DFT results

We ran r2SCAN+rVV10 on Be3SiSb2Te2 (space group P-4m2) and found that its average volume per atom is 23.4 Å3/atom.